{"formula": "Zn at the (11-22)[1-100] symmetric tilt grain boundary in hcp Ru", "case": "substituting on the most open Ru site, one solute atom per 0.95 nm²", "xc": "r²SCAN", "remark": "this method missed its lab check", "segregation energy relative to a substitutional site in bulk Ru (negative = favorable segregation) [eV]": -0.36}
{"formula": "F at the coincidence interface of Ru(0001) with Ti-terminated TiN(111)", "case": "most stable interstitial site, one solute atom per 1.01 nm², matched at 16:13 surface cells, rotated by 13.9°, TiN strained by 0.3% and 0.3%", "xc": "r²SCAN", "remark": "not checked against measurements; an idealized interface, with no sites tried inside the TiN", "segregation energy relative to a substitutional site in bulk Ru (negative = favorable segregation) [eV]": -3.58}